Simulation summary

BaZn2Al4Ga (Immm, #71) by GGA-PBEsol -> density of states within about 0.4 eV of the Fermi energy 0.287 states/eV per atom, E_mix (ref. BaZn2Al5 and BaZn2Ga5, both Immm) 4.991 meV atom⁻¹